Computed values

Sc4In2GaAlN8 (Cm) / DFT (PBEsol) / theoretical minimum direct band gap: 0.993 eV
calcium lead zirconium oxide (CaPbZr₂O₆) (Amm2, #38), at 8 GPa / RPBE / theoretical minimum direct band gap: 3.178 eV
Ba3HfTi2O9 (P4mm) / HSEsol / theoretical minimum direct band gap: 3.301 eV
ordered AlAs₀.₅Sb₀.₅ (R3m, #160), -1.5% uniaxial strain along [0001] / PBEsol+D3(BJ) / theoretical minimum direct band gap: 0.448 eV
ordered Al₀.₇₅Ga₀.₂₅P (P4̄3m, #215), -0.75% uniaxial strain along [001] / DFT (PBE) / theoretical minimum direct band gap: 1.585 eV
yttrium lutetium tantalum oxide (Y₅LuTa₂O₁₄) (C2/m, #12) / mBJ / theoretical minimum direct band gap: 4.559 eV
delta-ZnCl₂ / HSE06@PBE / theoretical minimum direct band gap: 5.433 eV
ordered Ge₀.₂₅Si₀.₇₅ (Pmn2₁, #31), +1.5% biaxial strain in the (010) plane / HSE06@PBE / theoretical minimum direct band gap: 1.073 eV
zirconium chloride (ZrCl₄) (P2/c, #13), +1.5% biaxial strain in the (010) plane / LDA (VWN) / theoretical minimum direct band gap: 3.474 eV
ordered Ge₀.₅Si₀.₅O₂ (Cmmm, #65), -1% biaxial strain in the (001) plane / GW (G0W0 from PBE) / theoretical minimum direct band gap: 5.724 eV
cubic antiperovskite Ba₃NAs, +1% uniaxial strain along [111], other dimensions held / r2SCAN meta-GGA / theoretical minimum direct band gap: 0.240 eV
Ga7AlSb8 (Pmm2) / r2SCAN meta-GGA / theoretical minimum direct band gap: 0.598 eV